Computed values

compound & system & functional & remark & breaking Co-O bond distance at the TS [Å] & rigid-slab imaginary frequency at the first-order saddle point, given as a positive number [1/cm] & net QTAIM charge on the adsorbate in the transition state [e] & ZPVE correction to the forward barrier height [eV] \\
\hline
reaction Co(acac)3* → Co(acac)2* + acac* on Co/Si-terminated CoSi(100) precovered with 2.6 CH3 per nm² & 1.56 nm² cell, acac: acetylacetonate & rev-vdW-DF2 & the surface itself rearranges; DFT didn't follow the whole path; an earlier saddle may be higher & 3.34 & 12 & -1.77 & -0.05 \\